Calculated properties

The (001) facet of TaGe (P2_13, No. 198) (5.1 Å thick film) was studied in HSE06 (remark: doubtful: it includes the strain energy of another functional's geometry), where its E_surf equals 2.0 J m-2.
Within HSEsol, the (10-10) facet of InRuLa3 (P6_3/mmc, No. 194) (6.5 Å thick film) (remark: doubtful: it includes the strain energy of another functional's geometry) is found to have an E_surf of 0.7 J m-2.
The (101) facet of Zn3Pt2Rh (P4/mmm, No. 123) (11.4 Å thick film) was studied in r2SCAN+SOC, where its E_surf equals 2.0 J m-2.
The (001) surface of Ir2Si (Pnma) (15.3 Å film) was studied in LDA (remark: doubtful: it includes the strain energy of another functional's geometry), where its E_surf equals 2.5 J m-2.